Calculated properties

compound & space group & system & functional & remark & result \\
\hline
Ge$_{2}$Bi$_{2}$Se$_{5}$ & - & sheet & DFT-r2SCAN & - & calculated widest band gap in the vicinity of the Fermi level 0.875 eV; calculated HOMO-LUMO gap 0.875 eV \\
intermetallic MgYPd$_{2}$ & P4/mmm, No. 123 & - & PET-OMat-S (machine-learned potential) & - & heat of formation -0.8 eV atom⁻¹ \\
NbGa5Se9 & P1 & far pair & SCAN+rVV10 & doubtful: it includes the strain energy of another functional's geometry & energy change ΔE on forming the pair from isolated defects -0.030 eV \\
BaP$_{2}$O$_{4}$H$_{4}$ & Ccce, No. 68 & neutral vacant hydrogen site, relative to the pure elements, supercell of 44 atoms & HSE06+D3(BJ) & doubtful: it includes the strain energy of another functional's geometry & E$_{form}$ 1.6 eV \\
nickel telluride NiTe & R3m, No. 160 & (11-20) facet, 10.3-Å-thick slab & PBEsol+DMFT & - & calculated energy band gap 0.0 eV \\
magnesium zinc oxide MgZn$_{7}$O$_{8}$ & I-4m2, No. 119 & substitutional copper on the zinc site (site 2 of 2), 1/14 substitution & DFT-r2SCAN & - & calculated widest band gap in the vicinity of the Fermi level 0.343 eV; calculated HOMO-LUMO gap 0.292 eV \\
intermetallic Ag$_{6}$InAl & R-3, No. 148 & (11-20) facet, 7.6-Å-thick slab & r2SCAN+SOC & - & electron work function 4.3 eV \\
yttrium tin sulfide Y$_{5}$SnS$_{4}$ & I4/m, No. 87 & - & mBEEF & - & electronic DOS in a window of about ±0.4 eV centered on the Fermi energy 0.387 states/eV per atom \\
intermetallic ScPtPdIn & F-43m, No. 216 & substitutional thallium on the indium site, 1/8 substitution & optB88-vdW & - & electronic DOS in a window of about ±0.4 eV centered on the Fermi energy 0.503 states/eV per atom \\
zirconium platinum silicide ZrPtSi & P6$_{3}$mc, No. 186 & substitutional copper on the platinum site, 1/12 substitution & r2SCAN+rVV10 & - & electronic DOS in a window of about ±0.4 eV centered on the Fermi energy 0.278 states/eV per atom \\
intermetallic Mg$_{6}$In$_{2}$Ga & P-62m, No. 189 & neutral vacant magnesium site (13-fold site), 27-atom simulation cell & optPBE-vdW & - & electronic DOS in a window of about ±0.4 eV centered on the Fermi energy 0.344 states/eV per atom \\
AgEuSeF & P4/nmm, No. 129 & - & DFT-PBEsol & - & electronic DOS in a window of about ±0.2 eV centered on the Fermi energy 2.548 states/eV per atom; spin polarization near the Fermi level 98.74 %; highest spin moment of any atom 6.711 μB \\